First-principles data

Crystal & Symmetry & System & Method & Remark & DOS at EF [states/(eV atom)] \\
\hline
tantalum monocarbide & Fm-3m & randomly distributed substitutional Cu on Ta sites, defect-to-lattice-site ratio 12.0:100, corresponding to 24% of the tantalum positions & GGA-PBEsol & not fully relaxed & 0.38 \\
titanium & P63/mmc & unsupported nanowire of diameter 1.03 nm with its axis along [2-1-10], made, 14 atoms per period & PBEsol on rescaled r2SCAN geometries & a lower magnetic state may have been missed & 1.61 \\